| Crystal | Symmetry | System | Method | Result | measured |
|---|---|---|---|---|---|
| ZrWRe2N6 | C2 | - | r²SCAN | ρ 10.56 g/cm³; E_hull (compound itself excluded from the hull) -121 meV/atom; cohesion energy 6.47 eV atom⁻¹ | - |
| BiSb3Te6 | C2/m | - | r²SCAN+rVV10 | lattice contribution to the thermal conductivity along a at room temperature (Boltzmann transport, r2SCAN functional) 1.56 W/m·K; lattice contribution to the thermal conductivity along b at room temperature (Boltzmann transport, r2SCAN meta-GGA) 1.53 W/m·K; c-axis lattice thermal conductivity at room temperature from the Boltzmann transport equation with r2SCAN 0.54 W/m·K; phonon MFP at 50% of cumulative κ_L at room temperature from the Boltzmann transport equation with r2SCAN 28.2 nm; mean κ_lat at room temperature with no phonon–isotope scattering (r2SCAN phonon BTE) 1.19 W/m·K; relative weight of four-phonon processes in the scattering of heat-conducting phonons at room temperature (r2SCAN Boltzmann transport) 7.0 % | Bi0.5Sb1.5Te3 (alloy, R-3m): thermal conductivity 0.7 W/(m K) (single crystal, in the basal plane, 298 K, lattice part, p-type), thermal conductivity 0.9 W/(m K) (along c, 298 K) |
| monoclinic Sr2CaWO6 | - | (11-3) face | r²SCAN | surface energy per unit area 1.16 J m-2 | - |
| sulvanite-type Cu3VTe4 | - | temperature: 300, bands: hse06, carriers: electrons, doping: 19 | strained cells' stresses (r²SCAN+rVV10) | longitudinal elastic constant c_l (input to AMSET) 67 GPa | - |
| CuAsS | Imm2 | - | r²SCAN+rVV10 | ρ 4.96 g/cm³; E_hull (compound itself excluded from the hull) 68 meV/atom; cohesion energy 3.59 eV atom⁻¹ | CuAsS (lautite, Pna21): density 4.9 g/cm³ |
| Sr2HfZrN4 | R-3m | - | HSE | calculated VBM–CBM gap 1.17 eV | - |
| ordered Ga0.25Al0.75Sb | P-43m | - | r²SCAN+rVV10 | bulk modulus B_0 57 GPa | - |
| BaRe2O6 | Pbam | - | Meep, on r²SCAN | dense L/S contrast of the mask 99.9 %; mask-induced best-focus difference between two pitches 16.7 nm | - |
| Bi2In3Sb4S12Cl3 | C2/m | - | r²SCAN+rVV10 | lowest zone-center optical phonon frequency 24 1/cm; top of the phonon spectrum at Γ with the LO–TO correction applied 309 1/cm; mean infrared-active phonon frequency 40 1/cm | - |
| Ca3MgTe2Br4 | R3m | - | r²SCAN+rVV10 | enthalpy of formation -1.95 eV atom⁻¹ | - |
| Bi2ZnO4 | P42/mbc | - | r²SCANh | high-frequency dielectric constant ε_∞ 4.72; lowest zone-center optical phonon frequency -32 1/cm; top of the phonon spectrum at Γ with the LO–TO correction applied 715 1/cm | - |
| ordered In0.8Ga0.2P | I-4m2 | - | HSE | net magnetization 0.00 μB per atom | - |
| chalcopyrite ZnSiSb2 | - | - | r²SCANh | static dielectric constant κ 13.8 | - |
| NaBa2Ag(BO3)2 | P21/c | - | r²SCAN | atomic volume 15.2 Å³ per atom | - |
| Bi4Ni2O9 | P21/c | - | r²SCAN+U | bulk modulus B_0 133 GPa | - |
| AgGeSbSe3 | P31 | - | r²SCAN | enthalpy of formation -0.21 eV atom⁻¹ | - |
| Tb5O4F7 | Aem2 | (010) face | r²SCAN | surface energy per unit area 0.66 J m-2 | - |
| KGaO2 | I-42d | - | r²SCAN | enthalpy of formation -2.04 eV atom⁻¹ | - |
| PtTe4 | C2/m | - | r²SCAN+rVV10 | middle principal plasma frequency normalised by the highest 0.89; flat-surface absorptance averaged over the solar spectrum 18 %; visible light transmission (VLT) at 10 nm film thickness 20 %; −ε′/ε″ (532 nm) 1.63; reflectance at 532 nm 81 %; reflectance contrast between polarisations at 532 nm 9 points | - |
| KCuO | Cmcm | (100) face | r²SCAN | surface energy per unit area 0.34 J m-2 | - |
| KNaTeS2 | Cmc21 | - | DD-r²SCANH with spin-orbit coupling | E_g^dir − E_g (DD-r2SCANH) 0.08 eV | - |
| ordered Ge0.75Si0.25O2 | Immm | - | r²SCAN | enthalpy of formation -2.07 eV atom⁻¹ | - |
| BIBO (BiB3O6) | - | - | r²SCAN | ρ 4.93 g/cm³; E_hull (compound itself excluded from the hull) 12 meV/atom; cohesion energy 6.09 eV atom⁻¹ | density 5.033 g/cm³ (α, single crystal) |
| Hf2Nb9Tc | Pmm2 | - | GGA-PBEsol | ω_ln including spin–orbit interaction 13.8 meV; intrinsic London penetration depth including spin-orbit interaction 54 nm; intrinsic coherence length ξ_0 (SOC included) 17 nm; spread of SC gap Δ(k) over the FS (w/ SOC) 25 %; twice the first moment of the Eliashberg function α²F(ω) with SOC 317 meV² | - |
| NaCaGa3P4 | Pmm2 | - | r²SCAN | enthalpy of formation -0.61 eV atom⁻¹ | - |
| LiRu7Rh4 | P-6m2 | - | r²SCAN | Young's modulus E 303 GPa | - |
| LaSnSe | P4/nmm | - | rev-vdW-DF2 | atomic volume 28.1 Å³ per atom | - |
| CuPb2 | P42/mnm | - | r²SCAN | ρ 9.92 g/cm³; E_hull (compound itself excluded from the hull) 207 meV/atom; cohesion energy 2.97 eV atom⁻¹; N(E_F) 0.36 per eV per atom | - |
| TiNb3Zn | I4mm | spin-orbit: if heavy | linear response in r²SCAN | electron-phonon coupling strength 1.15 | - |
| ThRu2B2 | Fddd | - | r²SCAN | Fermi velocity v_F 4.90 10⁵ m/s | - |
| Cr3Re2C4 | R3m | spin-orbit: if heavy | the Boltzmann equation for a metal (r²SCAN, scaled by Ziman's formula, with PBEsol's spin-orbit correction) | r2SCAN Ziman electron-phonon resistivity at 77 K, SOC-corrected where applicable 1.84 μΩ-cm | - |
| Cu3Si | I4/mmm | - | GGA-PBEsol | ρ 7.90 g/cm³; E_hull (compound itself excluded from the hull) 21 meV/atom; N(E_F) 0.24 per eV per atom | - |